Simulation summary

formula  case  functional  remark  cation Bader charge averaged over cation layer 1 (layer 1 at the face with the higher vacuum level) [e]  cation Bader charge averaged over cation layer 2 (layer 1 at the face with the higher vacuum level) [e]  cation Bader charge averaged over cation layer 3 (layer 1 at the face with the higher vacuum level) [e]  cation Bader charge averaged over cation layer 4 (layer 1 at the face with the higher vacuum level) [e]  cation Bader charge averaged over cation layer 5 (layer 1 at the face with the higher vacuum level) [e]
unsupported (211) nanosheet comprising 5 cationic layers of antipolar Pbca-Hf₀.₅Zr₀.₅O₂  orientation given for a 10.0 Å × 5.2 Å × 5.1 Å cell, alternating hafnium and zirconium planes, biaxial strain ε = -1.5%, bare surfaces  r²SCAN+rVV10  not checked against measurements  2.64  2.67  2.67  2.67  2.64